Simulation summary

When RuCu<sub>2</sub>Ag (F-43m, cubic) is calculated with PET-OMat-S (machine-learned potential) (remark: without LO-TO splitting), the top optical phonon is 198 cm⁻¹.

We ran PBEsol on GaAl<sub>2</sub>BN<sub>4</sub> (I-42m, tetragonal) (pressure: 3 GPa) (remark: without LO-TO splitting) and found that its top optical phonon is 825 cm⁻¹.

When LaAu2ZnAl2 (P-3m1) is calculated with SevenNet-0 (machine-learned potential) (remark: without LO-TO splitting), the top optical phonon is 256 cm⁻¹.

We ran MACE-MPA-0 (machine-learned potential) on NbRuAl<sub>2</sub> (P4/mmm, tetragonal) (remark: without LO-TO splitting) and found that its top optical phonon is 348 cm⁻¹.

When BaCa3Se4 (P4/mmm) is calculated with AM05 (remark: without LO-TO splitting), the top optical phonon is 227 cm⁻¹.

When Sn<sub>2</sub>CSi (R3m, rhombohedral) is calculated with PBEsol (remark: without LO-TO splitting), the top optical phonon is 778 cm⁻¹.

When NbNi<sub>3</sub> (Pmmn, orthorhombic) (-2% [010] uniaxial strain) is calculated with PBEsol (remark: without LO-TO splitting), the top optical phonon is 285 cm⁻¹.

When CsLiAu2F8 (Imm2) is calculated with r2SCAN (remark: without LO-TO splitting), the top optical phonon is 615 cm⁻¹.

When beryllium monosulfide (BeS) (P-3m1, trigonal) (with the lattice vectors of BeSe) is calculated with optB86b-vdW (remark: without LO-TO splitting), the top optical phonon is 505 cm⁻¹.

We ran r2SCAN on SrCaMg4Si2Sn2 (Amm2) (on the lattice of SrCaMg4Ga2Sn2) (remark: without LO-TO splitting) and found that its top optical phonon is 302 cm⁻¹.

When cubic Laves phase TaCo<sub>2</sub> is calculated with PBEsol (remark: without LO-TO splitting), the top optical phonon is 376 cm⁻¹.

We ran PBEsol+D3(BJ)-ATM on VPt (P4/mmm, tetragonal) (+2% strain along [001], no Poisson relaxation) (remark: without LO-TO splitting) and found that its top optical phonon is 226 cm⁻¹.

When MgCdSe<sub>2</sub> (P-4m2, tetragonal) (with the lattice vectors of MgCdS<sub>2</sub>) is calculated with PBEsol (remark: without LO-TO splitting), the top optical phonon is 355 cm⁻¹.

When InGeBi (Cm, monoclinic) is calculated with PBEsol (remark: without LO-TO splitting), the top optical phonon is 105 cm⁻¹.

We ran MACE-MPA-0 (machine-learned potential) on lanthanum diarsenide (LaAs<sub>2</sub>) (P2<sub>1</sub>/m, monoclinic) (remark: without LO-TO splitting) and found that its top optical phonon is 169 cm⁻¹.

When β-ZrSi (Cmcm) (+3% biaxial strain in the (010) plane, other dimensions held) is calculated with HISS (remark: without LO-TO splitting), the top optical phonon is 357 cm⁻¹.